Calculations on a free-standing (100) film of 6 cation layers cut from cubic (fluorite, Fm-3m) CeO2 (with 1 × (O replaced by 2 F) on each face per 29 Å² cell) with r²SCAN+rVV10 (remark: not checked against measurements) yield a cation layer 1 effective coordination number (layers numbered from the surface, mean of top and bottom) of 6.5, a cation layer 2 effective coordination number (layers numbered from the surface, mean of top and bottom) of 7.8 and a cation layer 3 effective coordination number (layers numbered from the surface, mean of top and bottom) of 8.0. With r²SCAN+rVV10, we obtain for a free-standing La2O3 (10-10) thin film of 5 cation layers (hexagonal, P-3m1) (Miller indices referred to a 3.9 × 3.9 × 6.1 Å cell, clean surface) (remark: not checked against measurements) a layer-resolved ECoN, cation layer 1 from the higher-E_vac surface of 4.6, a layer-resolved ECoN, cation layer 2 from the higher-E_vac surface of 6.0, a layer-resolved ECoN, cation layer 3 from the higher-E_vac surface of 5.7, a layer-resolved ECoN, cation layer 4 from the higher-E_vac surface of 6.0 and a layer-resolved ECoN, cation layer 5 from the higher-E_vac surface of 4.6. With r²SCAN+rVV10, we obtain for an isolated GeO2(100) slab of 2 cation planes built from the α-PbO2-like Pbcn phase (Miller indices referred to a 4.3 × 5.3 × 4.8 Å cell, clean surface) (remark: not checked against measurements; the film left that phase as it relaxed, and what it became depends on the search) a cation layer 1 effective coordination number (layers numbered from the surface, mean of top and bottom) of 4.4. Calculations on a free-standing (011) film of 5 cation layers cut from polar orthorhombic (Pmn21) HfO2 (indexed on a 3.4 × 5.1 × 3.8 Å cell, with 2 × (O replaced by NH) on each face per 43 Å² cell) with r²SCAN+rVV10 (remark: not checked against measurements; it may have no barrier to the lower form; only metastable) yield an ECN of cation layer 1 from the P+ surface of 5.6, an ECN of cation layer 2 from the P+ surface of 6.4, an ECN of cation layer 3 from the P+ surface of 6.3, an ECN of cation layer 4 from the P+ surface of 6.5 and an ECN of cation layer 5 from the P+ surface of 5.6. With r²SCAN+rVV10, we obtain for a free-standing (010) slab of polar orthorhombic (Pca21) Hf0.5Zr0.5O2 with 6 cation layers ([001] polar axis, Hf and Zr on alternating atomic planes, H2O adsorbed on both surfaces at 3 per 27 Å² each) (remark: not checked against measurements; some molecules are loosely bound and turn easily; sensitive to the arrangement of H) a layer-resolved ECoN, cation layer 1 from the higher-E_vac surface of 6.8, a layer-resolved ECoN, cation layer 2 from the higher-E_vac surface of 6.8, a layer-resolved ECoN, cation layer 3 from the higher-E_vac surface of 6.8, a layer-resolved ECoN, cation layer 4 from the higher-E_vac surface of 6.8, a layer-resolved ECoN, cation layer 5 from the higher-E_vac surface of 6.8 and a layer-resolved ECoN, cation layer 6 from the higher-E_vac surface of 6.8. Calculations on a freestanding GaN thin film with (100) surfaces and 8 cation layers derived from the Fm-3m rocksalt structure (double-sided adsorption, 3 H2O per side per (2×2) cell of 36 Å²) with r²SCAN+rVV10 (remark: not checked against measurements; it may have no barrier to the lower form; only metastable) yield a cation layer 1 effective coordination number (layers numbered from the surface, mean of top and bottom) of 5.0, a cation layer 2 effective coordination number (layers numbered from the surface, mean of top and bottom) of 5.9, a cation layer 3 effective coordination number (layers numbered from the surface, mean of top and bottom) of 5.9 and a cation layer 4 effective coordination number (layers numbered from the surface, mean of top and bottom) of 6.0.